DFT results

Crystal & Case & Method & Remark & ¹⁷O QCC (C_Q) [MHz] \\
\hline
InGaZnO4 in the amorphous state & O atom (bonded to 2 In and 1 Zn; 3.47 Å from the defect) at interstitial H (charge +1; as a hydroxyl; nearest metals Ga at 2.4 Å, Ga at 2.7 Å, Zn at 2.7 Å, Ga at 2.8 Å and Ga at 3.2 Å) & LAK on r2SCAN geometries & such values missed their lab check; a learned potential made the glass; includes a lasting rearrangement of the glass & 4.56 \\